First-principles data

Within HSE06 ΔSCF on r²SCAN+rVV10 geometries, a Pt atom (bonded to 4 C, and to 2 Ge of the surface) of intact adsorbed Pt(MeCp)Me3 on bare Ge(100), with buckled dimers (p(2×2)) (coverage 0.78 per nm²) (remark: not checked against measurements; partly dissociated, with a bond stretched by over 18%; at best metastable, as a reacted form is lower; less sure for a transition metal in a compound) is found to have a core-level Pt 4f7/2 binding-energy shift (relative to Pt bonded to 8 C in gaseous Pt(MeCp)Me3) of -1.35 eV.